- Sn4S5Te3 (P3m1), Sb substituting for S (site 4 of 5), 1 in 15: revTPSS D(E) averaged from about 0.4 eV below to about 0.4 eV above E$_F$ 0.361 states/eV per atom
- Hf$_2$ZrSn$_2$Se$_{10}$ (P$\bar{1}$, No. 2), neutral missing Sn atom, calculated in a cell of 30 atoms: LDA D(E) averaged from about 0.4 eV below to about 0.4 eV above E$_F$ 0.433 states/eV per atom
- ZrTi$_2$V$_3$C$_6$ (C2/m, No. 12): BEEF-vdW D(E) averaged from about 0.4 eV below to about 0.4 eV above E$_F$ 0.421 states/eV per atom
- MnIr4Ga3 (I4/mmm), neutral Ga-on-Mn antisite, 32-atom cell: GGA-PBEsol D(E) averaged from about 0.4 eV below to about 0.4 eV above E$_F$ 0.314 states/eV per atom, spin polarization around the Fermi energy 40.15 %, total magnetization of the cell 13.6 μB, maximum spin magnetic moment on a single atom 3.652 μB
- Sr$_2$PtZn$_7$ (C222, No. 21), Au replacing Zn (site 4 of 5), site fraction 1/21: r²SCAN D(E) averaged from about 0.4 eV below to about 0.4 eV above E$_F$ 0.436 states/eV per atom
- Mg7Au (Fm-3m), Mn substituting for Mg (next to 12 Mg), 1 in 56: BEEF-vdW (remark: doubtful) D(E) averaged from about 0.4 eV below to about 0.4 eV above E$_F$ 0.483 states/eV per atom, total magnetization of the cell 1.719 μB
- Ca$_5$TaN$_4$F$_2$ (Amm2, No. 38), neutral missing N atom (4-fold site), calculated in a cell of 36 atoms: r²SCAN+SOC D(E) averaged from about 0.4 eV below to about 0.4 eV above E$_F$ 0.153 states/eV per atom
- HfPdNiAl (P6$_3$mc, No. 186), neutral missing Ni atom, calculated in a cell of 32 atoms: HSE12s D(E) averaged from about 0.4 eV below to about 0.4 eV above E$_F$ 0.446 states/eV per atom